crystal	system	theory	remark	d_O-Hf (new bond, product) [Å]
m-HfO2(-111) fluorinated to 18.3 F per nm²	ligand transfer F* + Hacac → acac* + HF, which hands acac to a top Hf atom (originally bonded to 5 F and 3 O), in-plane supercell area: 1.31 nm2	r²SCAN+rVV10	the starting site has a lower form; the surface is metastable, as it has a lower form	2.05
HfF4(100) + 1 HfF4 unit	ligand transfer F* + Hhfac → hfac* + HF, which hands hfac to the added Hf atom (originally bonded to 6 F), in-plane supercell area: 1.52 nm2	r²SCAN+rVV10	the product has a lower form	2.03